spinel cobalt orthotitanate [Fd-3m, #227]
functional: DFT-PBEsol
remark: doubtful
formation enthalpy: -1.69 eV per atom
expt.: formation enthalpy -1447 kJ/mol (298 K)

trigonal GaB$_{5}$N$_{5}$As [P3m1, #156]
functional: MACE-MPA-0 (machine-learned potential)
remark: doubtful: it includes the strain energy of another functional's geometry
formation enthalpy: -0.36 eV per atom

CuAu-ordered Ga$_{2}$AsSb [P-4m2, #115]
functional: DFT-PBE
formation enthalpy: -0.23 eV per atom

tetragonal PtCuAl$_{2}$ [P4/mmm, #123]
functional: DFT-PBEsol
formation enthalpy: -0.59 eV per atom

rock-salt lanthanum monosulfide
functional: WC
formation enthalpy: -2.25 eV per atom
expt.: formation enthalpy -464.42 kJ/mol (298 K)

orthorhombic La$_{2}$Ag$_{3}$Au$_{3}$Al$_{4}$ [Amm2, #38]
functional: vdW-DF-C09
formation enthalpy: -0.52 eV per atom

trigonal TaTi$_{3}$N$_{4}$ [P-3m1, #164]
functional: PET-OMat-S (machine-learned potential)
formation enthalpy: -1.38 eV per atom

cubic zirconia
functional: DFT-r2SCAN
formation enthalpy: -3.69 eV per atom
expt.: ZrO2 (phase not stated): formation enthalpy -3.731 eV/atom (298 K)

rhombohedral Li$_{4}$NbCo$_{3}$O$_{8}$ [R-3m, #166]
functional: DFT-PBEsol
formation enthalpy: -1.75 eV per atom

trigonal Li$_{5}$AgCl$_{6}$ [P-3m1, #164]
functional: DFT-PBE
remark: doubtful: it includes the strain energy of another functional's geometry
formation enthalpy: -1.61 eV per atom

trigonal TaMoS$_{3}$Te [P3m1, #156]
functional: optB88-vdW
formation enthalpy: -0.87 eV per atom

GaAlB2N4 [Cm]
functional: DFT-PBEsol
formation enthalpy: -0.88 eV per atom

rhombohedral Cd$_{5}$S$_{4}$Te [R3m, #160]
functional: DFT-PBEsol
formation enthalpy: -0.54 eV per atom

tetragonal InHF$_{2}$ [P4/mmm, #123]
functional: DFT (LDA)
formation enthalpy: -1.72 eV per atom

cubic Li$_{6}$MgCl$_{8}$ [Fm-3m, #225]
functional: SevenNet-0 (machine-learned potential)
formation enthalpy: -1.89 eV per atom

trigonal Al$_{6}$P$_{5}$As [P3m1, #156]
functional: PBEsol+D3
formation enthalpy: -0.54 eV per atom

WMoS2Te2 [P-6m2]
functional: DFT (LDA)
formation enthalpy: -0.60 eV per atom

hexagonal Sc$_{2}$BiAlO$_{6}$ [P-6m2, #187]
functional: DFT-PBEsol
formation enthalpy: -2.59 eV per atom

tetragonal ScYN$_{2}$ [P4/mmm, #123]
functional: DFT-PBE
formation enthalpy: -1.74 eV per atom

rhombohedral Li$_{2}$PbTeO$_{6}$ [R3, #146]
functional: revTPSS
remark: doubtful: it includes the strain energy of another functional's geometry
formation enthalpy: -1.36 eV per atom

SrBe3O4 [P-62c]
functional: DFT-r2SCAN
formation enthalpy: -2.99 eV per atom

tetragonal Pb$_{2}$ZrTiO$_{6}$ (PZT 50/50) [I4/m, #87]
functional: BLYP
formation enthalpy: -2.47 eV per atom

monoclinic W$_{3}$Pt$_{2}$Si$_{4}$ [C2/m, #12]
functional: DFT-PBE
remark: doubtful: it includes the strain energy of another functional's geometry
formation enthalpy: -0.02 eV per atom

tetragonal Sb$_{2}$Se [P4/nmm, #129]
functional: PBE+D3(BJ)
formation enthalpy: 0.07 eV per atom